{"formula": "hydroxylated anatase TiO2(001) surface (4.7 terminal OH/nm²)", "case": "surface O atom (bonded to Ti, and to Ti of the adsorbate; accepting an H bond from O; level with the adsorbate-free surface's top heavy atom; one of 2 alike) beside the adsorbed product of the step O-H* + O-Ti(C5Me5)(OMe)2* → (O)2Ti(C5Me5)(OMe)* + MeOH (earlier: Ti(C5Me5)(OMe)3 binds at O-H and loses OMe as MeOH), areal coverage of 0.78 per square nanometer", "xc": "HSE06 ΔSCF on r2SCAN+rVV10 geometries", "remark": "its lab check passed, but had no case like this; the real surface's full reconstruction is left out; the product may have lower forms", "binding energy Eb of the oxygen 1s level with respect to the vacuum level of the surface without adsorbates (calibrated to one measured line) [eV]": 535.71, "oxygen 1s core-electron binding energy shift (ΔCEBE) from the same level in the substrate [eV]": -0.05}
{"formula": "Zn5 cluster adsorbed on clean ZrN(100)", "case": "unreacted on the surface", "xc": "r2SCAN+rVV10", "remark": "this method missed its lab check; a larger cell may hold a lower, longer shape; the program warned about an electronic state", "energy of the non-flat (heaped or upright) geometry referenced to the flat-lying geometry [eV]": 0.42}
{"formula": "HfCp(NMe2)3 adsorbed on bare Al(111)", "case": "coverage 0.91 per nm², intact", "xc": "vdW-DF2", "remark": "the same calculation in r2SCAN+rVV10 missed its lab check", "Ead (negative values indicate attraction to the surface) [eV]": -0.58}
{"formula": "non-crystalline Ga-Zn oxide of metal composition Ga:Zn = 1:5", "case": "O atom (neighbours Zn at 1.93 Å (which has 4 O), Zn at 1.97 Å (4 O), Zn at 1.99 Å (4 O), Zn at 2.02 Å (5 O)), no defects, quench no. 7, restructured to lower energy, spectral broadening 1 eV, energy calibration based on the experimental peak position of ZnO", "xc": "r2SCAN with half a core hole", "remark": "not checked against measurements; a learned potential made the glass", "oxygen K-edge photoabsorption cross section at peak 1 of 4 [Mb]": 1.07, "oxygen K-edge photoabsorption cross section at peak 2 of 4 [Mb]": 1.05, "O K-edge XANES peak cross-section (peak 3 of 4) [Mb]": 0.55, "σ_abs at the 4th of 4 O K-edge maxima [Mb]": 0.49}
{"formula": "gaseous CH2Br", "case": "name: bromomethyl radical", "xc": "binary-encounter-Bethe (BEB) theory on G0W0 levels//ωB97X-D3(BJ)", "remark": "not checked against measurements", "electron-impact TICS at 10 eV [Å²]": 0.114, "electron-impact TICS at 12 eV [Å²]": 0.460, "electron-impact TICS at 15 eV [Å²]": 1.43, "electron-impact TICS at 20 eV [Å²]": 3.13, "electron-impact TICS at 30 eV [Å²]": 5.36, "electron-impact TICS at 50 eV [Å²]": 6.97}
{"formula": "NiAl", "sg": "Pm-3m", "case": "dissolved Ir, rich limits set by the pure elements or spontaneous vacancies, ignoring other compounds", "xc": "r²SCAN", "remark": "this method missed its lab check", "Ni-rich equilibrium activation enthalpy of diffusion via V_Ni, with its most stable site as the zero of energy [eV]": 4.54, "Q (V_Ni mechanism, equilibrium, Al-rich, from the most stable site) [eV]": 3.48}
{"formula": "Cu in place of one Si atom 5.0 Å below the Si/Ti-terminated TiSi(210) surface", "case": "axes b < c < a", "xc": "rev-vdW-DF2", "vertical position of Cu above the clean surface's outermost atoms [Å]": -4.94, "Δr(Cu) relative to the lattice site [Å]": 0.05, "nearest-neighbor Cu–Si distance [Å]": 2.31, "nearest-neighbor Cu–Ti distance [Å]": 2.59, "atoms-in-molecules (AIM) charge of copper [e]": -1.08, "maximum host-atom displacement [Å]": 0.06}
{"formula": "Al(N(CH3)2)(hfac) adsorbed on Al/Cu-terminated θ-CuAl2(101)", "case": "hfac: hexafluoroacetylacetonate", "xc": "RPBE//rev-vdW-DF2", "remark": "the same calculation in rev-vdW-DF2 missed its lab check", "E_form (ref. Al(s), CH4(g), NH3(g), H2O(g), HF(g), H2(g)) [eV]": 11.43}
{"formula": "the reaction SiH2Cl2* → SiHCl2* + H* on Si-terminated CoSi2(111) precovered with 3.6 CO per nm²", "case": "1.12 nm² cell", "xc": "RPBE//rev-vdW-DF2", "remark": "the reactant is unbound in this method, so this means little", "forward activation barrier from the adsorbed reactant [eV]": 0.94}
{"formula": "non-crystalline Ga-Zn oxide of metal composition Ga:Zn = 5:1", "case": "Ga atom (neighbours O at 1.81, 1.84 and 1.86 Å; nearest metal Ga at 2.73 Å; 1.86 Å from the defect) with the most spin in its sphere at an O vacancy with one H 2.2 Å away (charge 0; as H on metal; the missing O was bonded to 2 Ga and 1 Zn; the metals nearest to the vacant site are Ga at 1.8 Å, Ga at 2.0 Å, Zn at 2.4 Å, Ga at 3.1 Å and Ga at 3.1 Å)", "xc": "r²SCAN", "remark": "not checked against measurements; a learned potential made the glass; this method's Ga and In couplings were 30 to 70% too small in two measured radicals; the isotropic part lacks core polarization; this form is never the stable one in HSE06", "Ga-69 isotropic HFCC [MHz]": 959, "⁶⁹Ga hyperfine tensor eigenvalue closest to zero [MHz]": 894, "intermediate-magnitude principal component of the gallium-69 hyperfine interaction [MHz]": 899, "⁶⁹Ga HFC tensor principal value of greatest magnitude [MHz]": 1084}
{"formula": "ZnEt2 adsorbed on GaN(10-10), with one OH on each top Ga and one H on each top N", "case": "intact molecule, surface coverage 1.01 nm^-2", "xc": "r2SCAN+rVV10", "remark": "not checked against measurements", "Ead (negative values indicate attraction to the surface) [eV]": -1.02}
{"formula": "polar orthorhombic (Pca21) HfO2 with N on 3.12% of the anion sites and compensating vacancies on 1.56% of the O sites", "case": "(111) film at -2% biaxial strain, Hf32O61N2 cell", "xc": "DFT-LDA", "remark": "not checked against measurements", "calculated band gap (counting any defect levels) [eV]": 3.44}
{"formula": "diamond cubic Si", "case": "complex of a substitutional gold atom and a substitutional indium atom, q = -1, S = 1/2, approximate Cs symmetry", "xc": "DD-PBE0 on HSE06 geometries", "combined contribution of all gold atoms to the net spin magnetisation [electrons]": 0.16, "combined contribution of all indium atoms to the net spin magnetisation [electrons]": 0.01, "combined contribution of all silicon atoms to the net spin magnetisation [electrons]": 0.83}
{"formula": "cubic In2O3 (space group Ia-3) in which Sb replaces 3.12% of the In atoms (9.5×10²⁰ cm⁻³)", "case": "charge-neutral periodic doping, site bonded to 6 oxygen atoms, cell fixed to the undoped r2SCAN lattice, dopant site symmetry -3, no spin-orbit interaction", "xc": "TASK on r2SCAN geometries", "remark": "not checked against measurements; another form is close in energy, and other methods may prefer it", "Fermi-surface band velocity as a fraction of the undoped band's, corrected for folding by the dopant superlattice": 1, "unfolded spectral weight at the Fermi wave vector kF [%]": 77, "Sb-projected weight of the band at EF [%]": 8.6, "fraction of the band on the replaced host atom prior to doping, at the Fermi surface [%]": 1.7}
{"formula": "P6_3mc InN with a substitutional O_N concentration of 8.9×10²⁰ cm⁻³ (2.78% of N sites)", "case": "periodic neutral impurities, r2SCAN lattice of the undoped host, spin-orbit coupling neglected", "xc": "TASK on r2SCAN geometries", "remark": "not checked against measurements", "doping-induced valence band edge shift (aligned at the host cores) [eV]": -0.043, "band-unfolding weight of the VBM state [%]": 95, "proportion of the VBM wavefunction residing on O [%]": 0.4, "CBM energy of the doped crystal relative to the pristine CBM, after alignment at the host cores [eV]": -0.127, "unfolded spectral weight of the conduction band minimum [%]": 99, "O contribution to the conduction band minimum [%]": 1.1}
{"formula": "a-In–Ga–Zn–O with cation ratio In:Ga:Zn = 1:1:4", "case": "O atom (neighbours Ga at 1.84 Å (which has 4 O), Ga at 1.92 Å (3 O), Zn at 1.98 Å (5 O); 2.86 Å from the defect) at an O vacancy holding one H (charge -1; as H on metal; the missing O was bonded to 1 Ga and 2 Zn; nearest metals Ga at 1.6 Å, Zn at 1.7 Å, Zn at 2.3 Å, Zn at 3.1 Å and Zn at 3.2 Å)", "xc": "HSE06 ΔSCF on r2SCAN geometries", "remark": "not checked against measurements; a learned potential made the glass; metals trap two of the electrons, and in HSE06 such forms are almost never as stable as charge +1; without the cell's charged background, about 0.2 eV higher per unit of positive charge", "O 1s BE shift vs. mean O BE of the defect-free film [eV]": -0.05}
{"formula": "gas-phase abstraction Ta((CH3)3CN)(N(CH3)2)3 + OH → Ta((CH3)3CN)(CH3NCH2)(N(CH3)2)2 + H2O", "xc": "r2SCAN-D4//ωB97X-D3(BJ)", "remark": "the same calculation in ωB97M-V missed its lab check on transition metals' reaction enthalpies", "enthalpy of reaction at 298 K [kJ mol⁻¹]": -122.3}
{"formula": "the reaction Al(C2H5)3* + RuF5* → Al(C2H5)3F* + RuF4* on Al/Ru-terminated RuAl(110)", "xc": "optB88-vdW//rev-vdW-DF2", "remark": "this method puts whole depositions too far uphill; a bond is so stretched that an adsorbate may be little more than its pieces", "surface reaction energy ΔE, each adsorbate in its own cell [eV]": -1.26}
{"formula": "polar orthorhombic (Pca21) Hf0.75Zr0.25O2 with La on 6.25% of the cation sites and compensating vacancies on 1.56% of the O sites", "case": "unstressed, one Hf23Zr7La2O63 SQS, uniform polarization inversion, polar → tetragonal → reversed polar", "xc": "HSE06 on r2SCAN+rVV10 geometries", "remark": "not checked against measurements; the tetragonal structure is distorted", "switching barrier Eb [meV per formula unit]": 51.5}
{"formula": "reaction HI* → H* + I* on Rh(111) precovered with 1.9 acac per nm²", "case": "1.57 nm² cell, acac: acetylacetonate", "xc": "rev-vdW-DF2", "remark": "this method missed its lab check on clean surfaces' barriers; the saddle is mainly another motion than the bond's breaking", "forward activation barrier from the adsorbed reactant [eV]": 0.04, "Ea,rev (from separately adsorbed products) [eV]": 2.04}
{"formula": "α-cristobalite SiO2(101) with 4.9 single silanols per nm²", "case": "band of the bend of OH bonded to Si (mixed with the Si-O stretch of OH bonded to Si; motion of the slab's own bonds; 5 modes per cell) at the reacting site after the step O-MoOCl3* + NH3 → O-MoOCl2(NH2)* + HCl (earlier: MoOCl4 binds at O-H and loses Cl as HCl), 1.6 nm² cell", "xc": "rev-vdW-DF2", "remark": "such values missed their lab check in r2SCAN+rVV10; the product may have lower forms", "harmonic vibrational frequency (intensity-weighted average) [cm^-1]": 965}
{"formula": "Mn monomer at an A step (square microfacet) on Cu(111)", "xc": "transition-state theory on PBEsol with r2SCAN+rVV10's prefactor", "remark": "the same calculation in r2SCAN+rVV10 missed its lab check on barriers; the prefactor is assumed, and may be tenfold off", "Γex per path for step descent at 25 °C [s⁻¹]": 810000, "Γex per path for step descent at 100 °C [s⁻¹]": 1.5e+07, "Γex per path for step descent at 250 °C [s⁻¹]": 4.1e+08, "Γex per path for step descent at 400 °C [s⁻¹]": 2.6e+09}
{"formula": "(0001)-oriented β-Si3N4 with 6.0 NH2 and 6.0 NH surface species per nm²", "case": "band of the Si-N stretch of NH2 bonded to Hf and Si (4 modes per cell) at the reacting site before the step N-H* + N-HfCl3* → (N)2HfCl2* + HCl (earlier: HfCl4 binds at N-H and loses Cl as HCl), computational cell 1.5 nm² in area", "xc": "rev-vdW-DF2", "average interatomic distance in the bonds that stretch [Å]": 1.770}
{"formula": "the gas-phase dissociation InMe2(iPr-amd) → InMe(iPr-amd) + CH3", "case": "iPr-amd: N,N'-diisopropylacetamidinato", "xc": "B2GP-PLYP-D3(BJ)//ωB97X-D3(BJ)", "remark": "not checked against measurements", "energy required to break the bond at T = 0 K [eV]": 2.75}